Computed values

monoclinic zirconium oxide (space group P2₁/c), Co substituting for Zr, charge +2, spin 5/2, about C1 symmetry, nucleus: O with 3 Zr at 2.15 to 2.23 Å, 2.93 Å from the atom with the most spin / HSE06 (remark: a lower, rearranged state exists; the ground state is unsure) / ¹⁷O A-tensor eigenvalue of smallest magnitude: 14.4 MHz / principal component of A(¹⁷O) with the second-largest magnitude: 14.7 MHz / ¹⁷O HFC principal value A_ii (greatest in magnitude): -58.9 MHz / core-polarization contribution to the ¹⁷O isotropic hyperfine coupling constant: 20.8 MHz